First-principles data

Crystal	Space group	Functional	Remark	Mixing energy relative to W2MoSi6 and W2MoGe6 in the C222 structure [meV per atom]
W2MoSiGe5	No. 5	PW91	doubtful: it includes the strain energy of another functional's geometry	17.28
W2MoSi4Ge2	C2	PW91	-	32.06